1. an isolated pair of neutral Mn and Cu atoms, lowest electronic state found, relative to the separate atoms: scalar-relativistic r²SCAN (remark: not checked against measurements) interaction energy (0.25 Å apart) 7803.1 eV, interaction energy (0.3 Å apart) 5042.0 eV, interaction energy (0.35 Å apart) 3440.9 eV, interaction energy (0.4 Å apart) 2431.7 eV, interaction energy (0.45 Å apart) 1673.1 eV, interaction energy (0.5 Å apart) 1168.7 eV
2. single gas-phase pair of neutral Al and W atoms, pair energy minus the sum of the isolated-atom energies, lowest state found: scalar-relativistic PBE0 (remark: not checked against measurements; lacks spin-orbit coupling, which matters here) interaction energy (1.5 Å apart) 13.43 eV, interaction energy (1.6 Å apart) 8.753 eV, interaction energy (1.8 Å apart) 3.158 eV, interaction energy (2 Å apart) 0.256 eV, interaction energy (2.2 Å apart) -1.027 eV, interaction energy (2.4 Å apart) -1.777 eV
3. single gas-phase pair of neutral Fe and Sb atoms, pair energy minus the sum of the isolated-atom energies, lowest state found: scalar-relativistic Hartree-Fock (remark: not checked against measurements) interaction energy (0.7 Å apart) 641.0 eV, interaction energy (0.8 Å apart) 399.3 eV, interaction energy (0.9 Å apart) 259.2 eV, interaction energy (1 Å apart) 170.3 eV, interaction energy (1.1 Å apart) 111.7 eV, interaction energy (1.2 Å apart) 73.94 eV
4. single gas-phase pair of neutral Se and Sr atoms, pair energy minus the sum of the isolated-atom energies, lowest state found: scalar-relativistic Hartree-Fock (remark: not checked against measurements) interaction energy (0.7 Å apart) 645.0 eV, interaction energy (0.8 Å apart) 396.9 eV, interaction energy (0.9 Å apart) 258.8 eV, interaction energy (1 Å apart) 174.2 eV, interaction energy (1.1 Å apart) 118.3 eV, interaction energy (1.2 Å apart) 80.85 eV
5. single gas-phase pair of neutral P and Ca atoms, pair energy minus the sum of the isolated-atom energies, lowest state found: scalar-relativistic MP2 (remark: not checked against measurements) interaction energy (1 Å apart) 81.51 eV, interaction energy (1.1 Å apart) 52.25 eV, interaction energy (1.2 Å apart) 33.98 eV, interaction energy (1.3 Å apart) 22.61 eV, interaction energy (1.4 Å apart) 15.42 eV, interaction energy (1.5 Å apart) 10.73 eV
6. an isolated pair of neutral Mo and Pd atoms, lowest electronic state found, relative to the separate atoms: scalar-relativistic CCSD(T) (remark: not checked against measurements) interaction energy (0.45 Å apart) 3812.6 eV, interaction energy (0.5 Å apart) 2786.8 eV, interaction energy (0.6 Å apart) 1592.7 eV, interaction energy (0.7 Å apart) 940.3 eV, interaction energy (0.8 Å apart) 547.9 eV, interaction energy (0.9 Å apart) 322.1 eV
7. single gas-phase pair of neutral Nb and In atoms, pair energy minus the sum of the isolated-atom energies, lowest state found: scalar-relativistic r²SCAN (remark: not checked against measurements) interaction energy (1.4 Å apart) 45.44 eV, interaction energy (1.5 Å apart) 30.64 eV, interaction energy (1.6 Å apart) 20.54 eV, interaction energy (1.8 Å apart) 8.832 eV, interaction energy (2 Å apart) 3.043 eV, interaction energy (2.2 Å apart) 0.063 eV
8. an isolated pair of neutral Y and Ir atoms, lowest electronic state found, relative to the separate atoms: scalar-relativistic PBE0 (remark: not checked against measurements; lacks spin-orbit coupling, which matters here) interaction energy (1.8 Å apart) -2.296 eV, interaction energy (2 Å apart) -4.821 eV